First-principles data

Within r²SCAN+U, Na2LiTiF6 (P21/c) is found to have an electrons per atom (filled shells, Ti 3d) of 2.0, a band centre from the valence band top (filled shells, Ti 3d) of -3.75 eV, an electrons per atom (filled shells, F 2p) of 5.7 and a band centre from the valence band top (filled shells, F 2p) of -5.67 eV. Within r²SCAN, Cm(OH)2Br (P21/m) is found to have an electrons per atom (filled shells, H 1s) of 0.3, a band centre from the valence band top (filled shells, H 1s) of -5.91 eV, an electrons per atom (filled shells, Br 4p) of 5.4 and a band centre from the valence band top (filled shells, Br 4p) of -1.44 eV.